First-principles data

Within PBEsol, the Ca_K defect in triclinic KAuCdSe2 [P-1, #2] (1/6 substitution) is found to have a calculated largest spacing between adjacent energy levels near the Fermi level of 1.220 eV and a calculated HOMO-LUMO energy gap ΔEHL of 0.000 eV.

Within HSE12s, AlN is found to have a calculated largest spacing between adjacent energy levels near the Fermi level of 5.968 eV and a calculated HOMO-LUMO energy gap ΔEHL of 5.968 eV. Experiment gives it a band gap of 6.2 eV (2H, direct).